compound & space group & case & theory & remark & result \\
\hline
reaction IrCp(CO)2* → Ir(CO)2* + (Cp)* on Al/Ir-terminated IrAl(110) & - & - & optB88-vdW//rev-vdW-DF2 & the same calculation in rev-vdW-DF2 missed its lab check; DFT didn't follow the whole path & E$_a$ from the adsorbed reactant 0.45 eV; energy of the activated complex relative to the reactant in the gas phase -2.31 eV \\
rutile GeO2 & P42/mnm & vacancy of O, charge 0, atom: Ge with 5 O at 1.90 to 1.94 Å, 1.8 Å from the defect & HSE06 ΔSCF on r2SCAN geometries & such values missed their lab check & Ge 2p core-level shift (CLS) referenced to the ideal bulk crystal -0.86 eV \\
dehydrated amorphous SiO$_2$ with strained, exposed Si sites and 1.4 free OH/nm² & - & O atom (in C6H15O3Si; bonded to C and Si; one of 2 alike) of reacted Si(OEt)4 (split into C6H15O3Si (on O) and C2H5O (on Si)), areal coverage of 0.69 per square nanometer & PBEsol ΔSCF on r2SCAN+rVV10 geometries & its lab check passed, but had no case like this; one small patch, and a learned potential made the glass; the surface is metastable, as it has a lower form; other products may be lower & O 1s core-level binding energy (CLBE, from the surface's pre-adsorption vacuum level, aligned to one measured peak) 537.73 eV; binding energy offset of the oxygen 1s photoemission peak from the substrate's own peak -0.44 eV \\
C-doped GaAs (F-43m, 6.9×10²⁰ cm⁻³, 3.12% of As sites substituted) & - & neutral dopants in a periodic supercell, undoped r2SCAN lattice parameters, without SOC & DFT (r2SCAN) & not checked against measurements & valence band maximum relative to the Fermi level 0.211 eV; energy difference between the conduction band edge and the Fermi level (E$_c$ − E$_F$) 0.975 eV \\
the reaction cyclo[C(CH(CH3)2)CH(O)CHC(CH3)CHCH]* → cyclo[C(CH(CH3)2)CH(O)CHC(CH2)CHCH]* + H* on Ru(0001) & - & - & optB88-vdW//rev-vdW-DF2 & not checked against measurements & ΔE$_{rxn}$ (species adsorbed separately) -0.58 eV \\
a-C:H network whose H atomic fraction is 36% (represented by C$_{96}$H$_{54}$) & - & one CO2 molecule, deepest energy well in a single cell, centered 2.05 Å from the closest atom of the undisturbed matrix, with a closest contact of 2.27 Å between O and H & rev-vdW-DF2 on r2SCAN+rVV10 geometries & not checked against measurements; the glass is a bond-switching model; for the intact gas, which may also react with the glass & incorporation energy relative to the isolated gas species (negative if bound) 0.20 eV \\
a shorted capacitor of polar (Pca21) ZrO2 (001) between Ti-ended TiN(111) electrodes & - & 8 cation planes thick, rock-salt TiN strained to fit the film, abrupt single-domain model, polarization counted from cubic fluorite & RPBE on r2SCAN+rVV10 geometries & the same calculation in r2SCAN+rVV10 missed its lab check; a band edge is near the Fermi level in r2SCAN+rVV10, so carriers may spill into the film; includes any change in the interface's bonding & Δφ$_{Bn}$ on switching P from pointing toward the electrode to pointing away from it 0.54 eV \\
gas-phase dissociative electron attachment e⁻ + InCl(OEt) → In(OEt)⁻ + Cl & - & - & r2SCAN-D4//ωB97X-D3(BJ) & not checked against measurements & E$_{th}$ (thermochemical, 0 K) 1.94 eV \\
Mo_i in amorphous Ni$_{50}$Zr$_{50}$ & - & initially placed in the largest voids and relaxed, averaged over sites & RPBE on r2SCAN geometries & not checked against measurements; a learned potential made the glass & solution energy relative to bulk Mo 0.86 eV; E$_{sol}$ at the saddle point of the easiest hop, referenced to bulk Mo 1.69 eV \\
tetragonal (P42/nmc) ZrO2 with Gd on 12.5% of the cation sites and compensating vacancies on 3.12% of the O sites & - & clamped to the polar phase's (111) plane at 0% biaxial strain, in its own lowest orientation, one quasi-random Zr28Gd4O62 cell & DFT (r2SCAN) & not checked against measurements; the tetragonal cell is distorted, and is tetragonal only on average & shortest cell edge in the pseudocubic setting 5.172 angstrom; intermediate pseudo-cubic cell parameter 5.176 angstrom; long-axis lattice parameter of the pseudocubic cell 5.181 angstrom \\
gas-phase reaction SiCl2(C2H4) → SiCl2 + C2H4 & - & - & a collision-limit estimate on r2SCAN-D4//PBE0-D3(BJ) & not checked against measurements & upper limit of log10 k∞ (k∞ in s⁻¹) at 200 °C 5.6; upper limit of log10 k∞ (k∞ in s⁻¹) at 300 °C 7.8; upper limit of log10 k∞ (k∞ in s⁻¹) at 400 °C 9.3 \\
gaseous S(OH)2 & - & name: dihydroxosulfur & binary-encounter-Bethe (BEB) theory on Hartree-Fock orbitals with an ωB97M-V threshold & not checked against measurements & total cross section for ionization by electron impact at 70 eV 6.65 Å²; total cross section for ionization by electron impact at 100 eV 6.66 Å²; total cross section for ionization by electron impact at 200 eV 5.52 Å²; total cross section for ionization by electron impact at 500 eV 3.35 Å²; total cross section for ionization by electron impact at 1000 eV 2.06 Å² \\